Computed values

Tl2BaPaSe4 [P2/m] / r2SCAN+rVV10 / net spin moment 0.12 μB/atom
hexagonal Y₁₀FeCd₃ [P6₃/mmc] / r²SCAN / net spin moment 0.00 μB/atom
TlAg2CuF8 [I-4] / r²SCAN / net spin moment 0.17 μB/atom
tetragonal TlGd(PO₄)₂ [I4̄m2] / r²SCAN / net spin moment 0.58 μB/atom
tetragonal VCo₅Ga₂ [I4/mmm] / r²SCAN / net spin moment 0.91 μB/atom
tetragonal Sc₅Mg₄Ti [P4/mmm] / r²SCAN / net spin moment 0.00 μB/atom
tetragonal Na₂SrU₂O₇ [I4/mmm] / r2SCAN+U / net spin moment 0.00 μB/atom
tetragonal La₆Co₁₃Tl [I4/mcm] / r²SCAN / net spin moment 1.02 μB/atom
orthorhombic FrLuMnSe₃ [Cmcm] / r2SCAN+rVV10 / net spin moment 0.00 μB/atom
tetragonal Ti₅MoNi₄ [P4/mmm] / r²SCAN / net spin moment 0.00 μB/atom
Cs2FeI4 [P21/m] / r2SCAN+U+rVV10 / net spin moment 0.00 μB/atom
Zr6MnSi2 [P-62m] / r²SCAN / net spin moment 0.24 μB/atom
tetragonal InGeMoO₆ [P4₂nm] / r2SCAN+U / net spin moment 0.00 μB/atom
triclinic BaMnP₂O₇ [P1̄] / r2SCAN+U / net spin moment 0.00 μB/atom
orthorhombic RhPt₂ [Cmcm] / r²SCAN / net spin moment 0.56 μB/atom
tetragonal SrNp₂N₄ [I4₁/amd] / r²SCAN / net spin moment 0.57 μB/atom
tetragonal K₅CoPoO₂ [P4/mmm] / r2SCAN+rVV10 / net spin moment 0.00 μB/atom
Fr2NbBr5Cl [I4mm] / r2SCAN+rVV10 / net spin moment 0.00 μB/atom
cubic GaTi₄Se₈ [F4̄3m] / r²SCAN / net spin moment 0.00 μB/atom
tetragonal EuRhIrSi₂ [I4̄m2] / r²SCAN / net spin moment 0.00 μB/atom
FrVBr3 [P63/mmc] / r2SCAN+U+rVV10 / net spin moment 0.00 μB/atom
hexagonal Ti₃V₂Si₃ [P6₃/mcm] / r²SCAN / net spin moment 0.00 μB/atom
hexagonal V₂Ni₃Si [P6₃/mmc] / r²SCAN / net spin moment 0.65 μB/atom
orthorhombic Zr₂Fe₂Al [Cmmm] / r²SCAN / net spin moment 0.65 μB/atom